DFT results

## film of hexagonal yttrium disilicide (10-10) on monoclinic zirconia(111)
r2SCAN+rVV10 results
remark: this method failed a lab check: work of separation
ideal work of separation (W_sep): 0.906 J m⁻²

## P-31m Ta2N(10-10) on F-43m ZnS(110)
r2SCAN+rVV10 results
minimum interfacial distance: 2.06 angstrom
interface dipole Δ: -0.0997 eV

## corundum-type alumina(01−12)–iron(110) interface
r2SCAN+rVV10 results
remark: this method failed a lab check: a work of adhesion's change between two substrates
separation work: 1.65 J m⁻²
metal–substrate work of adhesion Wa (not exceeding 2σ_metal): 1.65 J m⁻²
angle of contact: 115 degrees
measured: Fe on Al2O3: work of adhesion 0.8 J/m² (solid metal)

## film of monoclinic SrBi2O4(100) on tetragonal barium orthostannate (001)
r2SCAN+rVV10 results
ideal work of separation (W_sep): 0.363 J m⁻²
minimum interfacial distance: 3.14 angstrom
interface dipole Δ: -0.0243 eV

## orthorhombic CaTi2O4(001)/cubic boron arsenide (100) stack
r2SCAN+rVV10 with HSE06 band edges results
remark: this method failed a lab check: a barrier's change between two metals on one substrate
electron injection barrier: 1.57 eV
hole injection barrier: 0.184 eV

## Pm-3m KMgF3(100) on I41/amd HfSiO4(100)
r2SCAN+rVV10 with HSE06 band edges results
valence band lineup (film measured from the substrate): -1.84 eV
conduction band lineup (film measured from the substrate): 0.670 eV

## cubic zinc selenide (111)B/trigonal lanthanum oxysulfide (0001) stack, fit 3
r2SCAN+rVV10 with HSE06 band edges results
valence band lineup (film measured from the substrate): 0.240 eV
conduction band lineup (film measured from the substrate): -1.50 eV

## Mn2FeB2 (No. 59)
r²SCAN results
rigidity modulus: 152 GPa
elastic modulus: 369 GPa

## cubic potassium bromide (100)/monoclinic Ag2ZnSiS4(010) stack
r2SCAN+rVV10 with HSE06 band edges results
valence band lineup (film measured from the substrate): -1.15 eV
conduction band lineup (film measured from the substrate): 1.39 eV

## hexagonal gallium nitride (11-20)/orthorhombic BiGaO3(010) stack, fit 4
r2SCAN+rVV10 with HSE06 band edges results
valence band lineup (film measured from the substrate): 0.646 eV
conduction band lineup (film measured from the substrate): 0.905 eV

## F-43m InAs(110) on Fd-3m Si(110), fit 2
r2SCAN+rVV10 with HSE06 band edges results
valence band lineup (film measured from the substrate): -0.328 eV
conduction band lineup (film measured from the substrate): -1.15 eV
measured: the interface of Si with InAs: valence band offset 0.15 eV (Si's edge is the higher, Si overlayer on f substrate, photoemission)

## tetragonal indium(101)/trigonal Ag2BaS2(0001) stack
r2SCAN+rVV10 with HSE06 band edges results
remark: this method failed a lab check: a barrier's change between two metals on one substrate
electron injection barrier: 0.496 eV
hole injection barrier: 1.49 eV

## W2C (Pbcn)
r²SCAN results
r2SCAN work of adhesion to Ni(001): 3.71 J m⁻²
interface energy γ_int with the (001) face of nickel from r²SCAN: 1.67 J m⁻²
wetting ratio with the nickel (001) surface calculated using the r²SCAN meta-GGA: 0.72

## orthorhombic barium carbonate (001)/orthorhombic AlInN2(010) [wurtzite (10-10)] stack
r2SCAN+rVV10 with HSE06 band edges results
valence band lineup (film measured from the substrate): -2.67 eV
conduction band lineup (film measured from the substrate): 1.08 eV

## Ta3Re3Si2B (P-62m)
r²SCAN results
net magnetization: 0.00 μB per atom

## film of tetragonal copper gallium sulfide (101) on cubic silicon(110), fit 2
r2SCAN+rVV10 results
ideal work of separation (W_sep): 1.49 J m⁻²
minimum interfacial distance: 2.24 angstrom
interface dipole Δ: -0.210 eV